Simulation summary

orthorhombic copper germanium selenide | r²SCAN | mean density of states in a window of roughly ±0.4 eV centred on E_F: 0.170 states/eV per atom
Ba4AsP (space group P4/mmm) | GGA-PBEsol | mean density of states in a window of roughly ±0.2 eV centred on E_F: 0.808 states/eV per atom | modulus of rigidity (Hill average): 10.34 GPa | Hill-averaged Young's modulus: 27.89 GPa | C11: 44.49 GPa | C12: 30.40 GPa | C13: 17.56 GPa
orthorhombic TiSi₃C₄ (space group Amm2), under biaxial strain of +2% in the (001) plane, other dimensions fixed | GFN1-xTB (tight binding) | strain energy per atom: 11.39 meV atom⁻¹ | mean in-plane stress σ_∥ (positive = tensile): 7.734 GPa
Ca2Y4PtAu5 (space group I4/mmm) | revTPSS | mean density of states in a window of roughly ±0.4 eV centred on E_F: 0.603 states/eV per atom
Sc4Si3GeO14 (space group Pm) | r²SCAN (remark: doubtful) | direction-averaged hole mass m_h (harmonic mean): 2.544 m0
wurtzite magnesium telluride | PET-OMAD-S (machine-learned potential) | modulus of rigidity (Hill average): 11.44 GPa | Hill-averaged Young's modulus: 31.06 GPa | E − E_ZB: -1.44 meV atom⁻¹ | Hill-averaged Poisson ratio: 0.358 | longitudinal wave velocity of the polycrystalline aggregate: 3.694 km/s | speed of sound (shear waves, polycrystal): 1.739 km/s
Sc2Ti3Ir (space group R-3m) | r2SCAN+SOC | mean density of states in a window of roughly ±0.2 eV centred on E_F: 1.069 states/eV per atom | largest atomic spin magnetic moment: 0.657 Bohr magnetons | largest single-atom μ_orb (magnitude): 0.031 Bohr magnetons
monoclinic ordered Cs₁.₅K₀.₅AuAs (space group Pm) | GGA-PBEsol | ΔE_f: -0.5 eV/atom
tetragonal AsOBr (space group P4/nmm) | OFR2 | direction-averaged hole mass m_h (harmonic mean): 0.692 m0
cubic LiZrRhSn (space group F4̄3m), -2.25% biaxial strain parallel to (001) | WC | calculated lowest direct band-gap energy E_dir: 1.616 eV
Cd4SSe2Te (space group R3m), -1% biaxial strain in the (10-10) plane | MACE-MPA-0 (machine-learned potential) (remark: without LO-TO splitting) | maximum zone-center phonon frequency (no LO-TO splitting): 250 cm⁻¹
Li2ZrCl6 (space group R-3) | rev-vdW-DF2 | C33: 27.94 GPa | C44: 6.47 GPa | Hill-averaged Poisson ratio: 0.250